DFT results

Task: estimate the PBEsol result for the lanthanum cadmium germanide LaCdGe (P-6m2).
Answer: average DOS within approximately ±0.2 eV of the Fermi level 0.612 states/eV per atom and mean carrier speed at the Fermi energy 4.205 10⁵ m/s

Task: estimate the MS2 result for 3R-NbS2 (R3m) (+2.25% shear strain between [0001] and [11-20]).
Answer: average DOS within approximately ±0.2 eV of the Fermi level 0.851 states/eV per atom and mean carrier speed at the Fermi energy 2.438 10⁵ m/s

Task: estimate the PBEsol result for rhombohedral Sb (R-3m) (at 3 GPa) (remark: doubtful).
Answer: average DOS within approximately ±0.2 eV of the Fermi level 0.120 states/eV per atom

Task: estimate the PBE result for Si2CGe (P-4m2) (+2% biaxial strain in the (001) plane, other dimensions held).
Answer: average DOS within approximately ±0.2 eV of the Fermi level 0.165 states/eV per atom, elastic strain energy 7.896 meV per atom and average in-plane normal stress (+ tensile, − compressive) 4.191 GPa

Task: estimate the r2SCAN result for intermetallic Ti2CuAl (Cmmm).
Answer: average DOS within approximately ±0.2 eV of the Fermi level 0.922 states/eV per atom and mean carrier speed at the Fermi energy 3.200 10⁵ m/s

Q: What does LDA give for the zirconium rhenium selenide ZrReSe4 (P-6m2)?
A: The average DOS within approximately ±0.2 eV of the Fermi level is 0.625 states/eV per atom.

Task: estimate the r2SCAN result for the titanium cobalt nickel silicide TiCoNiSi6 (P3m1).
Answer: average DOS within approximately ±0.2 eV of the Fermi level 0.240 states/eV per atom

Q: What does r2SCAN+D3(BJ) give for Bi2Te (P4/nmm)?
A: The average DOS within approximately ±0.2 eV of the Fermi level is 0.544 states/eV per atom.

Q: What does PBE give for delta-TiN ((110) biaxial strain, ε = -1.5%)?
A: The average DOS within approximately ±0.2 eV of the Fermi level is 0.409 states/eV per atom, the mean carrier speed at the Fermi energy is 7.170 10⁵ m/s, the elastic strain energy is 8.252 meV per atom and the average in-plane normal stress (+ tensile, − compressive) is -9.352 GPa.

Task: estimate the SCAN result for Pt2Mo-type VNi2 (Immm).
Answer: average DOS within approximately ±0.2 eV of the Fermi level 0.784 states/eV per atom and mean carrier speed at the Fermi energy 3.710 10⁵ m/s

Task: estimate the LDA result for the barium nitride Ba2N (R-3m).
Answer: average DOS within approximately ±0.2 eV of the Fermi level 0.664 states/eV per atom and mean carrier speed at the Fermi energy 3.023 10⁵ m/s

Q: What does PBEsol give for SnSi3C2Ge2 (Amm2) (at 1.5 GPa)?
A: The average DOS within approximately ±0.2 eV of the Fermi level is 0.214 states/eV per atom.

Task: estimate the PBE result for the titanium niobium vanadium nitride TiNbVN3 (Imm2) (uniaxial strain ∥ [100]: -1.5%).
Answer: average DOS within approximately ±0.2 eV of the Fermi level 0.537 states/eV per atom, spin polarization around the Fermi energy 10.63 %, maximum site-projected spin moment 0.679 μB, elastic strain energy 2.689 meV per atom and axial stress under uniaxial loading (tensile positive) -5.812 GPa

Task: estimate the revPBE result for the iron lead silicide Fe4PbSi3 (R3).
Answer: average DOS within approximately ±0.2 eV of the Fermi level 0.822 states/eV per atom, spin polarization around the Fermi energy -76.59 % and maximum site-projected spin moment 1.534 μB

Q: What does PW91 give for the molybdenum nitride MoN (P63/mmc)?
A: The average DOS within approximately ±0.2 eV of the Fermi level is 0.368 states/eV per atom.

Task: estimate the revPBE result for intermetallic TiW (P4/mmm).
Answer: average DOS within approximately ±0.2 eV of the Fermi level 1.121 states/eV per atom, mean carrier speed at the Fermi energy 4.068 10⁵ m/s, spin polarization around the Fermi energy 1.15 % and maximum site-projected spin moment 0.307 μB